First-principles data

* Al$_3$VO$_6$ in R$\bar{3}$: PBE B$_0$ 225 GPa
* Cs$_2$HfF$_6$ in P$\bar{3}$m1: HSE06 calculated bandgap energy 9.57 eV
* CuMnF$_5$ in C2/c: r²SCAN+U+rVV10 net magnetization 0.00 μB/atom
* rorisite (CaClF) in P4/nmm: r²SCAN calculated direct band gap 6.29 eV
* Zr$_3$Cu$_4$Si$_2$ in P$\bar{6}$2m: PBE D$_{calc}$ 6.89 g/cm3, decomposition energy (negative if stable) -22 meV per atom, cohesive energy (E$_{coh}$) 5.19 eV atom⁻¹, Fermi-level density of states 0.42 per eV per atom
* Fe$_3$O$_2$F$_5$ in Cmmm: r²SCAN+U fit to orders spin-wave bandwidth (total-energy mapping method) 114 meV, θ$_{CW}$ (fit to energies of magnetic configurations) -967 K, spin-wave velocity (total-energy mapping) 27.7 km s⁻¹, mean-field T_N from exchange constants fitted to magnetic orderings 817 K
* Cs$_2$KAuF$_6$ in P4/m: r²SCAN formation energy per atom -2.33 eV atom⁻¹
* KAcF4 in P4/mmm: r²SCAN mean atomic volume 18.3 Å3/atom
* Ra$_{11}$VO$_{13}$ in P4/mmm: r²SCAN+U formation energy per atom -2.64 eV atom⁻¹
* NaTaS$_2$ in P6$_3$/mmc: r²SCAN D$_{calc}$ 6.33 g/cm3, decomposition energy (negative if stable) 9 meV per atom, cohesive energy (E$_{coh}$) 5.10 eV atom⁻¹
* NaTl$_2$InF$_6$ in Fm$\bar{3}$m: HSE06 calculated direct band gap 5.49 eV
* AgCaYTe3 in R3m: r²SCAN mean atomic volume 32.2 Å3/atom
* EuNi$_4$Cu in P6/mmm: r²SCAN+U ΔE(2+ → 3+) -0.16 eV per ion, divalent-to-trivalent volume collapse 2.7 %
* K$_2$SnTe$_5$ in I4/mcm: r²SCAN mean atomic volume 35.8 Å3/atom
* AgScSe2 in R-3m: r²SCAN+rVV10 net magnetization 0.00 μB/atom
* Re$_5$Ru$_2$B$_4$ in R$\bar{3}$m: r²SCAN formation energy per atom -0.24 eV atom⁻¹